With r2SCAN+rVV10 with PBEsol's Born charges and ε∞, we obtain for r-TiO2 (rutile phase) ((001) film strained to take up 25% of its lattice mismatch with IrO2, single-domain P42/mnm phase, ideal rutile frame with a ≤ b, at 0 K and constant strain) (remark: this method missed its lab check; undoped rutile TiO2 comes out much too soft) a permittivity between fields of ±1 MV/cm (normal to the film) of 278, a polarization induced by 1 MV/cm (normal to the film) of 24.54 μC/cm² and an energy density stored at 1 MV/cm (normal to the film) of 10.90 J/cm³.
Calculations on Ti-site co-substituted SrTiO3 perovskite (1 In + 1 Ta, 8-f.u. cell) (stress-free P1 cell, most stable ordering found, pseudocubic frame with a ≤ b ≤ c, single-domain state at 0 K, strain held fixed) with r2SCAN+rVV10 with PBEsol's Born charges and ε∞ (remark: this method missed its lab check; functionals give different space groups; seems to include a switch that may be irreversible; the cell is polar, so this may be a frozen ferroelectric's response; omits the quantum motion that keeps real SrTiO3 non-polar) yield a permittivity between fields of ±1 MV/cm (along a) of 163, a polarization induced by 1 MV/cm (along a, in the stiffer sense) of 9.79 μC/cm², an energy density stored at 1 MV/cm (along a, in the stiffer sense) of 3.88 J/cm³, a polarization induced by 1 MV/cm (along a, in the softer sense) of 18.84 μC/cm² and an energy density stored at 1 MV/cm (along a, in the softer sense) of 3.90 J/cm³.
Calculations on a perovskite cell of 8 CaTiO3 units with co-substitution of 3 Ca by Y and 3 Ti by Al (monodomain at 0 K and constant strain, one unstressed quasi-random configuration, SG P1, pseudocubic lattice parameters a ≤ b ≤ c) with r2SCAN+rVV10 with PBEsol's Born charges and ε∞ (remark: this method missed its lab check; the perovskite cell's tilts and polarity may come from its cation order; the cell is polar, so this may be a frozen ferroelectric's response; r2SCAN+rVV10 overestimates undoped CaTiO3's permittivity) yield a permittivity between fields of ±1 MV/cm (along b) of 62.5, a polarization induced by 1 MV/cm (along b, in the stiffer sense) of 4.96 μC/cm², an energy density stored at 1 MV/cm (along b, in the stiffer sense) of 2.36 J/cm³, a polarization induced by 1 MV/cm (along b, in the softer sense) of 5.93 μC/cm² and an energy density stored at 1 MV/cm (along b, in the softer sense) of 2.93 J/cm³.
Calculations on a perovskite cell of 8 CaTiO3 units with co-substitution of 4 Ca by Y and 4 Ti by Al (monodomain at 0 K and constant strain, one unstressed quasi-random configuration, SG P1, pseudocubic lattice parameters a ≤ b ≤ c) with PBEsol (remark: the same calculation in r2SCAN+rVV10 missed its lab check; the perovskite cell's tilts and polarity may come from its cation order; the cell is polar, so this may be a frozen ferroelectric's response; r2SCAN+rVV10 overestimates undoped CaTiO3's permittivity) yield a permittivity between fields of ±1 MV/cm (along a) of 38.8, a polarization induced by 1 MV/cm (along a, in the stiffer sense) of 3.32 μC/cm², an energy density stored at 1 MV/cm (along a, in the stiffer sense) of 1.64 J/cm³, a polarization induced by 1 MV/cm (along a, in the softer sense) of 3.37 μC/cm² and an energy density stored at 1 MV/cm (along a, in the softer sense) of 1.67 J/cm³.
With r2SCAN+rVV10 with PBEsol's Born charges and ε∞, we obtain for SrZrO3 with the perovskite structure (biaxially strained (001) film, ε = +1%, Pnma structure, a_pc ≤ b_pc, single domain, clamped (constant strain), T = 0 K) (remark: not checked against measurements) a permittivity between fields of ±1 MV/cm (normal to the film) of 33.6, a polarization induced by 1 MV/cm (normal to the film) of 2.89 μC/cm² and an energy density stored at 1 MV/cm (normal to the film) of 1.45 J/cm³.
With r2SCAN+rVV10 with PBEsol's Born charges and ε∞, we obtain for rutile-type TiO2 with 2 substitutional Al on the Ti sublattice and 1 vacancy on the O sublattice per 8-formula-unit cell (lowest-energy config. found, (101) film strained to match SnO2, s.g. P1, ideal rutile axes, monodomain, 0 K, const. strain) (remark: this method missed its lab check; the cell is polar, so this may be a frozen ferroelectric's response; undoped rutile TiO2 comes out much too soft) a permittivity between fields of ±1 MV/cm (normal to the film) of 76.1, a polarization induced by 1 MV/cm (normal to the film, in the stiffer sense) of 5.64 μC/cm² and an energy density stored at 1 MV/cm (normal to the film, in the stiffer sense) of 2.69 J/cm³.
With LDA, we obtain for perovskite GdScO3 ((001) film at -1% biaxial strain, space group P21/m, pseudocubic axes a ≤ b, single domain at 0 K and fixed strain) (remark: not checked against measurements) a permittivity between fields of ±1 MV/cm (normal to the film) of 24.5, a polarization induced by 1 MV/cm (normal to the film) of 2.08 μC/cm² and an energy density stored at 1 MV/cm (normal to the film) of 1.04 J/cm³.
With r2SCAN+rVV10 with PBEsol's Born charges and ε∞, we obtain for rutile TiO2–SiO2 with (001) superlattice ordering (2 then 2 cation planes per repeat, cell relaxed to zero stress and then held fixed, P-421m symmetry, axes referred to ideal rutile with a ≤ b, one domain, 0 K) (remark: this method missed its lab check; functionals disagree on whether it's polar; undoped rutile TiO2 comes out much too soft) a permittivity between fields of ±1 MV/cm (normal to the layers) of 26.0, a polarization induced by 1 MV/cm (normal to the layers) of 2.22 μC/cm² and an energy density stored at 1 MV/cm (normal to the layers) of 1.11 J/cm³.
With LDA, we obtain for rutile TiO2 ((101) film strained 25% of the way to the lattice of SnO2, space group P21/c, the ideal rutile cell's axes, single domain at 0 K and fixed strain) (remark: the same calculation in r2SCAN+rVV10 missed its lab check; its symmetry isn't settled; undoped rutile TiO2 comes out much too soft) a permittivity between fields of ±1 MV/cm (normal to the film) of 282, a polarization induced by 1 MV/cm (normal to the film) of 24.90 μC/cm² and an energy density stored at 1 MV/cm (normal to the film) of 10.13 J/cm³.
Calculations on rutile TiO2–ZrO2 with (110) superlattice ordering (3 and 1 cation planes in turn, stress-free, space group Pm, the ideal rutile cell's axes a ≤ b, single domain at 0 K and fixed strain) with r2SCAN+rVV10 with PBEsol's Born charges and ε∞ (remark: this method missed its lab check; the rutile cell can't hold a distortion that may lower it; functionals give different space groups; the cell is polar, so this may be a frozen ferroelectric's response; undoped rutile TiO2 comes out much too soft) yield a permittivity between fields of ±1 MV/cm (normal to the layers) of 100, a polarization induced by 1 MV/cm (normal to the layers) of 8.78 μC/cm² and an energy density stored at 1 MV/cm (normal to the layers) of 4.21 J/cm³.
With PBEsol, we obtain for rutile TiO2 with 1 Ti replaced by Zr in a supercell of 8 formula units (single-domain (001) film, -2% epitaxial strain, C2/m phase, parent rutile axes a ≤ b, T = 0 K, fixed strain) (remark: the same calculation in r2SCAN+rVV10 missed its lab check; functionals disagree on whether it's polar; undoped rutile TiO2 comes out much too soft) a permittivity between fields of ±1 MV/cm (normal to the film) of 269, a polarization induced by 1 MV/cm (normal to the film) of 23.71 μC/cm² and an energy density stored at 1 MV/cm (normal to the film) of 9.93 J/cm³.
Calculations on anatase TiO2 with 1 Ti replaced by Be plus 1 Be interstitial per 8 f.u. (lowest-energy configuration found, relaxed to zero stress, space group P1, parent anatase axes with a ≤ b, single domain at 0 K and constant strain) with LDA (remark: the same calculation in r2SCAN+rVV10 missed its lab check; the cell is polar, so this may be a frozen ferroelectric's response) yield a permittivity between fields of ±1 MV/cm (along b) of 49.0, a polarization induced by 1 MV/cm (along b, in the stiffer sense) of 4.14 μC/cm², an energy density stored at 1 MV/cm (along b, in the stiffer sense) of 2.05 J/cm³, a polarization induced by 1 MV/cm (along b, in the softer sense) of 4.35 μC/cm² and an energy density stored at 1 MV/cm (along b, in the softer sense) of 2.19 J/cm³.
With LDA, we obtain for Sr-doped rock-salt MgO (2 Sr replacing Mg in 16 formula units) (one quasi-random cell, stress-free, space group Fmmm, pseudocubic axes a ≤ b ≤ c, single domain at 0 K and fixed strain) (remark: not checked against measurements; r2SCAN+rVV10 misses the rise in permittivity seen in real (Be,Mg)O films) a permittivity between fields of ±1 MV/cm (along c) of 18.5, a polarization induced by 1 MV/cm (along c) of 1.55 μC/cm² and an energy density stored at 1 MV/cm (along c) of 0.77 J/cm³.
With LDA, we obtain for rutile TiO2 with 1 Ti replaced by Ge in a supercell of 8 formula units (single-domain (001) film, 0% epitaxial strain, C2/m phase, parent rutile axes a ≤ b, T = 0 K, fixed strain) (remark: the same calculation in r2SCAN+rVV10 missed its lab check; undoped rutile TiO2 comes out much too soft) a permittivity between fields of ±1 MV/cm (normal to the film) of 141, a polarization induced by 1 MV/cm (normal to the film) of 12.41 μC/cm² and an energy density stored at 1 MV/cm (normal to the film) of 5.94 J/cm³.
Calculations on SrTiO3 (perovskite, 8 f.u. cell, 2 Sn in place of Ti) (one quasi-random cell, stress-free, space group Cmc21, pseudocubic axes a ≤ b ≤ c, single domain at 0 K and fixed strain) with LDA (remark: the same calculation in r2SCAN+rVV10 missed its lab check; the cell is polar, so this may be a frozen ferroelectric's response; omits the quantum motion that keeps real SrTiO3 non-polar) yield a permittivity between fields of ±1 MV/cm (along c) of 111, a polarization induced by 1 MV/cm (along c) of 9.73 μC/cm² and an energy density stored at 1 MV/cm (along c) of 3.79 J/cm³.
Calculations on RP-phase Ba2ZrO4 ((001) film at -2% biaxial strain, space group Cmce, the ideal Ruddlesden-Popper cell's axes a ≤ b, single domain at 0 K and fixed strain) with LDA (remark: not checked against measurements) yield a permittivity between fields of ±1 MV/cm (normal to the film) of 22.5, a polarization induced by 1 MV/cm (normal to the film) of 1.90 μC/cm² and an energy density stored at 1 MV/cm (normal to the film) of 0.95 J/cm³.